Within PBE+D3(BJ), Sb(Se) (site 2 of 4) in NbSeTe (P3m1, No. 156) (with 8.33% antimony) is found to have an a of 3.515 Å, a c-axis length of 25.52 Å, a mean dopant–neighbour distance over the 3 closest atoms of 2.796 Å and a ΔV/V (per-atom volumes) of 0.104 %.
Experimentally, CaI2 (P-3m1) has a formation enthalpy of -533.5 kJ/mol (single crystal, 298 K). Within MS2, CaI2 (Pnnm, No. 58) (remark: doubtful: it includes the strain energy of another functional's geometry) is found to have a ΔH_f of -1.79 eV atom⁻¹.
The (110) face of zinc-blende InSb (F-43m, No. 216) (thickness t = 7.0 Å) was studied in PBE, where its γ_surf equals 0.38 J/m2.
A sheet of Hf2TiSnS8 (Pm) (1 layer) was studied in PBE+D3(BJ), where its electron affinity equals 5.68 eV.
Within PBEsol, Ni(Mn) in SrMnCoAs2 (I-4m2, No. 119) (1 in every 5 substituted) is found to have a substitution energy of -0.41 eV.
The (010) face of MgSnO2 (P21/m, No. 11) (thickness t = 3.5 Å) was studied in r²SCAN (remark: doubtful: it includes the strain energy of another functional's geometry), where its γ_surf equals 0.85 J/m2.
Within PBE+D3(BJ), the (010) face of GeSiO4 (Cmmm, No. 65) (thickness t = 9.2 Å) is found to have an ionization potential of 7.50 eV.
Within PBE, NaLiSe (F-43m, No. 216) is found to have a Voigt–Reuss–Hill shear modulus of 12.10 GPa, a VRH Young's modulus of 31.76 GPa, a C11 of 52.73 GPa, a C12 of 16.03 GPa and a C44 of 9.10 GPa.